r²SCAN+rVV10 run on β-ZrF4 (100) facet, top Zr atom (originally bonded to 6 F) carrying 1 NH2 (the surface has 1 F fewer), 1.54 nm² supercell finished: Bader charge of the Zr atom = 2.84 e, Q_Bader(ligands, total) = -0.56 e, Δz of the Zr atom (positive outward) = 0.01 Å, shortest Zr–surface bond length = 2.02 Å, CN of Zr to the surface (remaining bonds, excluding ligands) = 4
r²SCAN+rVV10 run on bare monoclinic ZrO2(-111), top Zr atom (originally bonded to 6 O) carrying 3 tfac (the surface has 3 H on its O atoms; tfac = trifluoroacetylacetonate), 1.33 nm² cell (remark: a state may be metastable; crowded by its periodic images) finished: Bader charge of the Zr atom = 2.74 e, Q_Bader(ligands, total) = -2.34 e, Δz of the Zr atom (positive outward) = 0.51 Å, shortest Zr–surface bond length = 2.07 Å, CN of Zr to the surface (remaining bonds, excluding ligands) = 6
r²SCAN+rVV10 run on β-ZrF4(100), top Zr atom (originally bonded to 6 F) carrying 1 I (the surface has 1 F fewer), 1.54 nm² cell finished: Bader charge of the Zr atom = 2.70 e, Δz of the Zr atom (positive outward) = 0.01 Å, shortest Zr–surface bond length = 2.02 Å, CN of Zr to the surface (remaining bonds, excluding ligands) = 5
r2SCAN meta-GGA run on hafnia (HfO2) (Pca2_1), Zr dopant on a Hf site (Zr_Hf) (remark: this charge state isn't settled) finished: net atomic charge of Zr from Bader analysis, defect charge state +2 = 2.67 e